An inhibitor layer of hexanethiol (bound by HexSH + OH* → C6H13S* + H2O) on amorphous SiO2 with 4.1 OH per nm² (1.45 nm² cell) was studied in ωB97M-V//r²SCAN+rVV10 (remark: r2SCAN+rVV10 missed its lab check on layers' densities and losses; one patch of a glass that a learned potential made; the full layer is unfavourable at 200 °C and 100 Pa; the slab has a lower form; this layer may not form), where its mean reaction energy of the molecules added between 2.8 and 3.4 per nm² equals 0.21 eV and its mean reaction energy of the molecules added between 3.4 and 4.1 per nm² equals 0.89 eV.
An inhibitor layer of pyridine (bound by pyridine → C5H4N* + ½ H2) on bare Cu(111) slab (simulation cell cross-section 1.48 nm²) was studied in r²SCAN+rVV10 (remark: this method missed its lab check on layers' densities and losses), where its mean reaction energy of the molecules added between 0 and 0.7 per nm² equals -0.44 eV, its mean reaction energy of the molecules added between 0.7 and 1.3 per nm² equals -0.48 eV, its mean reaction energy of the molecules added between 1.3 and 2 per nm² equals -0.42 eV, its mean reaction energy of the molecules added between 2 and 2.7 per nm² equals -0.33 eV, its mean reaction energy of the molecules added between 2.7 and 3.4 per nm² equals -0.30 eV and its mean reaction energy of the molecules added between 3.4 and 4 per nm² equals -0.29 eV.
Within optB88-vdW//r²SCAN+rVV10, an inhibitor layer of ethanethiol (bound by EtSH → C2H5S* + ½ H2) on bare TiN(100) (1.78 nm² cell) (remark: r2SCAN+rVV10 missed its lab check on layers' densities and losses) is found to have a mean reaction energy of the molecules added between 0 and 0.6 per nm² of -1.32 eV, a mean reaction energy of the molecules added between 0.6 and 1.1 per nm² of -1.37 eV, a mean reaction energy of the molecules added between 1.1 and 1.7 per nm² of -1.38 eV, a mean reaction energy of the molecules added between 1.7 and 2.2 per nm² of -1.37 eV, a mean reaction energy of the molecules added between 2.2 and 3.4 per nm² of -1.36 eV and a mean reaction energy of the molecules added between 3.4 and 3.9 per nm² of -1.33 eV.
Within rev-vdW-DF2//r²SCAN+rVV10, an inhibitor layer of methanethiol (bound by MeSH + OH* → CH3S* + H2O) on a-Al$_2$O$_3$ with an OH site density of 7.2 sites/nm² (simulation cell cross-section 1.11 nm²) (remark: r2SCAN+rVV10 missed its lab check on layers' densities and losses; one patch of a glass that a learned potential made; the slab has a lower form) is found to have a mean reaction energy of the molecules added between 0 and 0.9 per nm² of 0.21 eV, a mean reaction energy of the molecules added between 0.9 and 1.8 per nm² of 0.23 eV, a mean reaction energy of the molecules added between 1.8 and 2.7 per nm² of 0.14 eV and a mean reaction energy of the molecules added between 2.7 and 3.6 per nm² of 0.32 eV.